Crystal	System	Theory	Remark	Result
rearranged form of amorphous Si3N4 with F and NH, after replacing 0.9 N per nm² by 3 F each	reaction N(surface) + 3/2 F2(g) → 3 F(surface) + 1/2 N2(g), A = 1.16 nm² per surface cell	r2SCAN+rVV10	not checked against measurements; its edge-sharing tetrahedra may be unusually reactive; one patch of a glass that a learned potential made	cumulative average reaction energy up to this coverage, starting from zero -12.23 eV
gas-phase reaction H2O + Si(OCH3)(OSiH3)3 → CH3OH + Si(OH)(OSiH3)3	second reactant: a molecular model of a methoxy group; surface modeled: silica	PW6B95-D3(BJ)//ωB97X-D3(BJ)	not checked against measurements	reaction enthalpy ΔH_r (298 K) 4.7 kJ mol⁻¹
rhombohedral GeTe	N at an interstitial site (N_i), using elemental reference phases for the atomic chemical potentials	rev-vdW-DF2 with HSE06 band edges	a lower state may be missing; not checked against measurements	defect formation energy E^f for a mid-gap Fermi level 1.70 eV; ground-state defect charge for E_F − E_V = E_g/2 -1 e
amorphous phase of InGaZnO4 (270 K/ps quench)	In atom (bonded to 6 O at 2.03 to 2.27 Å), pristine, quenched model 3	r2SCAN	such values missed their lab check, which had only other elements; a learned potential made the glass	C_Q(¹¹⁵In) 234 MHz; η_Q 0.67